Calculated properties

Formula & Symmetry & System & Method & Remark & Result \\
\hline
F-43m InSb(111)A on Ibam SiS2(100) & - & - & r²SCAN+rVV10 with HSE06 band edges & - & valence offset (film less substrate) 2.71 eV; conduction offset (film less substrate) -1.09 eV \\
Pt$_{6}$Ni$_{5}$Nb & Cmmm, #65 & - & r²SCAN+SOC & - & orbital moments (spins along a, Nb) -0.015 μB; orbital moments (spins along c, Nb) -0.017 μB \\
pyrite-type NiS2 & Pa-3 & - & vdW-DF3-opt2 & in its own antiferromagnetic order & net magnetic moment 0.00 μB/atom \\
Sn$_{4}$IrNi & P4/mmm, #123 & - & r2SCAN & - & field gradient Vzz (Ir) 4.72 ×10²¹ V/m²; field gradient's asymmetry (Ir) 0.00 \\
Ga$_{6}$Ba$_{2}$O$_{11}$ & Pnnm, #58 & native gallium interstitial (Ga$_{i}$), at the chemical potential limit most favorable to the defect & r²SCAN with HSE06 band edges & - & formation energy with Fermi level at valence band top (charge +1) -0.93 eV \\
TiMnFe2 & P4/mmm & - & r²SCAN+SOC & - & magnetic anisotropy constant 0.56 MJ/m³; magnetic anisotropy energy 0.061 meV per magnetic atom; magnetic anisotropy field 0.95 T; magnetic hardness parameter 0.57; bound on the energy product 435 kJ/m³ \\
Sn$_{3}$CoAg$_{2}$Se$_{8}$ & R$\bar{3}$m, #166 & - & r²SCAN+SOC & - & orbital moments (spins along c, Ag) 0.002 μB; orbital moments (spins along a, Ag) 0.002 μB \\
Ba$_{3}$NS & C2/c, #15 & - & r²SCAN+rVV10 & - & volume 33.8 Å³/atom \\
Hg$_{2}$MgRb$_{3}$Cl$_{9}$ & P$\bar{3}$m1, #164 & - & r²SCAN+rVV10 & - & quadrupole coupling size (Hg) 4.59 MHz; highest NQR line (Hg) 2.30 MHz \\
IrNi$_{6}$Mn & P4/mmm, #123 & - & r²SCAN+SOC & - & magnetic anisotropy constant 7.89 MJ/m³; magnetic anisotropy energy 0.65 meV per magnetic atom; magnetic anisotropy field 16 T; magnetic hardness parameter 2.53; bound on the energy product 308 kJ/m³ \\
TiMn2 & P63/mmc & - & PBE & - & net magnetic moment 0.00 μB/atom \\
RbWO$_{8}$P$_{2}$ & P2$_{1}$/c, #14 & temp. 300 K & r²SCAN+U & - & median speed (heat carriers along the best direction) 1.3 km/s; median lifetime (heat carriers along the best direction) 2.9 ps \\
MnTl$_{2}$SiS$_{4}$ & P$\bar{1}$, #2 & - & r²SCAN+rVV10 shifted to the HSE06 gap & - & refractive index at long wavelengths 2.44; electronic permittivity 5.97; refractive index at 589 nm 2.61; birefringence at long wavelengths 0.070; birefringence at 589 nm 0.086; Abbe number 11 \\
BiSrS$_{2}$F & P4/nmm, #129 & - & HSE06+SOC & - & undoped conductivity over relaxation time (a, 300 K) 2.1e-05 ×10¹⁸ per Ω m s \\
AuPtAgF$_{6}$ & P$\bar{3}$1c, #163 & - & r2SCAN & - & field gradient Vzz (Au) 7.98 ×10²¹ V/m²; field gradient's asymmetry (Au) 0.00; quadrupole coupling size (Au) 106 MHz; highest NQR line (Au) 52.8 MHz \\
Sn$_{2}$In$_{5}$ & C2/m, #12 & - & r2SCAN & - & energy above hull 77 meV/atom \\
Co$_{3}$LaB & Imma, #74 & - & r²SCAN+SOC & - & magnetic anisotropy constant 0.021 MJ/m³; magnetic anisotropy energy 0.0033 meV per magnetic atom \\
BaS$_{2}$ & C2/c, #15 & - & r²SCAN+rVV10 and r²SCAN & - & hole polaron mass 5.6 m_e \\
PtGe$_{2}$ (010)/Cu$_{3}$NbSe$_{4}$ (100) stack & - & - & r²SCAN+rVV10 & - & interface dipole 0.08 eV \\
InAu$_{2}$Sr$_{8}$ & C2/m, #12 & Au-197 Mossbauer data & r2SCAN & - & quadrupole splitting (Au) -1.05 mm/s; field gradient Vzz (Au) -9.87 ×10²¹ V/m²; field gradient's asymmetry (Au) 0.19 \\
Ag2PO3F & C2/c & interstitial Ag, in the growth that favours it most & r²SCAN with HSE06 band edges & further charges may be stable & formation energy with Fermi level at valence band top (charge +1) -0.43 eV \\
MnTi$_{2}$Ge$_{2}$ & P4/mbm, #127 & - & r²SCAN+SOC & - & orbital moments (spins along c, Ti) -0.017 μB; orbital moments (spins along c, Mn) 0.014 μB; orbital moments (spins along a, Ti) -0.012 μB; orbital moments (spins along a, Mn) 0.013 μB \\
CuEuTeF & P4/nmm, #129 & - & r²SCAN+U & - & Curie Weiss temperature -3.7 K \\
SrZnV2O7 & P21/c & - & r2SCAN & - & electron polaron mass 14 m_e \\